Pd8Cu, (110)-oriented film, slab thickness ca. 12 Å, Miller indices {100} in the underlying cubic lattice, Pt substitution at the outermost Pd positions | hybrid DFT (HSE06) | DOS near EF (about ±0.2 eV): 0.904 states/eV per atom